## clean ($\bar{1}$11)-oriented monoclinic HfO$_2$ surface, C atom (bonded to 2 C and 2 Co) of intact adsorbed dicobalt hexacarbonyl tert-butylacetylene, 0.76 nm⁻² coverage
r2SCAN+rVV10 results
remark: at best metastable, as a reacted form is lower
smallest bond length d(C–C): 1.34 angstrom
longest C–C bond length: 1.50 angstrom
min. C-Co bond distance: 1.93 angstrom
longest C–Co bond length: 2.03 angstrom
height above the topmost non-hydrogen atom of the adsorbate-free surface: 4.1 angstrom

## bare diamond(100), with symmetric dimers (2×1), surface C atom (bonded to 3 C, and to C of the adsorbate; 0.1 Å above the adsorbate-free surface's top heavy atom) beside intact adsorbed acetic acid, 0.99 nm⁻² coverage
r2SCAN+rVV10 results
remark: a lower magnetic state wasn't used; at best metastable, as a reacted form is lower
smallest bond length d(C–C): 1.53 angstrom
longest C–C bond length: 1.56 angstrom
length of the C–C bond to the adsorbate: 1.59 angstrom

## α-cristobalite SiO$_2$(101) slab with single (Q3) silanols at a coverage of 4.9 nm⁻², C atom (in C7H9Mn; bonded to 3 C and Mn) of the adsorbed product of the step O-H* + Mn(EtCp)2 → O-Mn(EtCp)* + EtCpH, 0.61 nm⁻² coverage
r2SCAN+rVV10 results
remark: the product may have lower forms
smallest bond length d(C–C): 1.42 angstrom
longest C–C bond length: 1.50 angstrom
bond length d(C-Mn): 2.42 angstrom
height above the topmost non-hydrogen atom of the adsorbate-free surface: 2.4 angstrom